At the HSE level, a complex of a vacancy on the yttrium sublattice and a calcium-on-yttrium substitution in bixbyite O3Y2 (minimum-energy geometry along the jump path) (remark: the pair may not be bound; a rival form or path lies close; not checked against measurements) shows a relaxation volume (charge state -4, electron reservoir at the VBM) of 20.0 Å^3 and a relaxation volume (charge state -4, electron reservoir at the CBM) of 1.4 Å^3.
According to HSE, a complex of a hafnium-on-aluminum substitution and a gallium-on-aluminum substitution in 2H-AlN (energetically preferred configuration in each charge state) (remark: not checked against measurements) has a relaxation volume (charge state -1, electron reservoir at the VBM) of 16.4 Å^3, a relaxation volume (charge state -1, electron reservoir at the CBM) of 9.4 Å^3, a strain derivative of the defect formation energy, dE_f/dε, for biaxial tension in the (001) plane, q = -1, EF at the VBM of -410 meV/%, a dE_f/dε for uniaxial stress ∥ [100] (ε > 0 in tension, q = -1, EF = E_VBM, min. over orientations) of -160 meV/% and a maximum strain derivative of the defect formation energy over orientations, uniaxial tension along [100], charge state -1, Fermi level at the VBM of -138 meV/%.
According to HSE, a complex of a carbon-on-oxygen substitution and a carbon-on-oxygen substitution in low quartz (O2Si) (energetically preferred configuration in each charge state) (remark: depends on the cell's size; not checked against measurements) has a relaxation volume (charge state -1, electron reservoir at the VBM) of -15.6 Å^3 and a relaxation volume (charge state -1, electron reservoir at the CBM) of -32.4 Å^3.
According to r²SCAN, B on Si's site next to Be on Si's site in 4H-SiC (P63mc) (in its lowest form at each charge) (remark: the pair may not be bound; not checked against measurements) has a relaxation volume (charge state -2, electron reservoir at the VBM) of -6.0 Å^3, a relaxation volume (charge state -2, electron reservoir at the CBM) of -6.7 Å^3, a strain derivative of the defect formation energy, dE_f/dε, for biaxial tension in the (001) plane, q = -2, EF at the VBM of 224 meV/%, a dE_f/dε for uniaxial stress ∥ [100] (ε > 0 in tension, q = -2, EF = E_VBM, min. over orientations) of 80 meV/% and a maximum strain derivative of the defect formation energy over orientations, uniaxial tension along [100], charge state -2, Fermi level at the VBM of 96 meV/%.
At the HSE level, interstitial S in BN (F-43m) (in the lowest form on its migration path) (remark: a rival form or path lies close; not checked against measurements) shows a relaxation volume (charge state +2, electron reservoir at the VBM) of 19.7 Å^3 and a relaxation volume (charge state +2, electron reservoir at the CBM) of 20.8 Å^3.
According to DD-r2SCAN, a complex of a germanium-on-lanthanum substitution and an aluminum-on-lanthanum substitution in hexagonal La2O3 (P-3m1) (energetically preferred configuration in each charge state) (remark: not checked against measurements) has a relaxation volume (charge state -1, electron reservoir at the VBM) of -9.0 Å^3, a relaxation volume (charge state -1, electron reservoir at the CBM) of -9.5 Å^3, a strain derivative of the defect formation energy, dE_f/dε, for biaxial tension in the (001) plane, q = -1, EF at the VBM of 356 meV/%, a dE_f/dε for uniaxial stress ∥ [100] (ε > 0 in tension, q = -1, EF = E_VBM, min. over orientations) of 41 meV/% and a maximum strain derivative of the defect formation energy over orientations, uniaxial tension along [100], charge state -1, Fermi level at the VBM of 82 meV/%.
At the HSE level, a tantalum-on-indium substitution in zinc blende InP (F-43m) (energetically preferred configuration in each charge state) shows a relaxation volume (charge state +2, electron reservoir at the VBM) of 0.7 Å^3, a relaxation volume (charge state +2, electron reservoir at the CBM) of 29.0 Å^3, a strain derivative of the defect formation energy, dE_f/dε, for biaxial tension in the (001) plane, q = +2, EF at the VBM of -3 meV/% and a formation energy change per unit tensile strain under [110] uniaxial stress, q = +2, EF at the valence band maximum of -1 meV/%.
At the r²SCAN level, the V_O–He complex in O2Ru (P4_2/mnm) (3 Ru and 1 O around the helium atom) (remark: run without spin, though r2SCAN would give the crystal moments; rough, from a coarse k-mesh) shows an Ω_rel of 3.4 Å^3.
At the r²SCAN level, interstitial N next to a vacancy of Si in ZrSi2 (Cmcm) (vacancy on the 4c Si site whose nearest neighbor is Si at 2.39 Å, in a hole beside the vacant site) shows a defect relaxation volume (216-site supercell) of 4.3 Å^3, a d_min(defect–Si) of 1.76 Å, a distance from the N defect atom to the center of the vacant site of 2.01 Å and a net atomic charge of the N defect atom from Bader analysis of -1.95 e.
According to HSE, a complex of a boron-on-magnesium substitution and an aluminum-on-magnesium substitution in MgO (Fm-3m) (energetically preferred configuration in each charge state) (remark: not checked against measurements) has a relaxation volume (charge state +1, electron reservoir at the VBM) of -2.1 Å^3 and a relaxation volume (charge state +1, electron reservoir at the CBM) of 8.2 Å^3.
According to r²SCAN, B on Si's site next to Pt on Si's site in diamond cubic Si (Fd-3m) (in its lowest form at each charge) has a relaxation volume (charge state -1, electron reservoir at the VBM) of -21.5 Å^3, a relaxation volume (charge state -1, electron reservoir at the CBM) of -18.7 Å^3, a strain derivative of the defect formation energy, dE_f/dε, for biaxial tension in the (001) plane, q = -1, EF at the VBM of 165 meV/%, a dE_f/dε for uniaxial stress ∥ [110] (ε > 0 in tension, q = -1, EF = E_VBM, min. over orientations) of 27 meV/% and a maximum strain derivative of the defect formation energy over orientations, uniaxial tension along [110], charge state -1, Fermi level at the VBM of 127 meV/%.
At the r²SCAN level, a complex of a gallium-on-indium substitution and a carbon-on-oxygen substitution in bixbyite In2O3 (Ia-3) (energetically preferred configuration in each charge state) (remark: not checked against measurements) shows a relaxation volume (charge state +4, electron reservoir at the VBM) of 17.6 Å^3, a relaxation volume (charge state +4, electron reservoir at the CBM) of 39.2 Å^3, a (dE_f/dε_∥)_min over orientations, (001) biaxial strain, tension positive, q = +4, EF = E_VBM of -253 meV/%, a maximum dE_f/dε over defect orientations for biaxial tensile strain in the (001) plane, q = +4, EF at the VBM of -63 meV/%, a dE_f/dε for uniaxial stress ∥ [110] (ε > 0 in tension, q = +4, EF = E_VBM, min. over orientations) of -116 meV/% and a maximum strain derivative of the defect formation energy over orientations, uniaxial tension along [110], charge state +4, Fermi level at the VBM of 9 meV/%.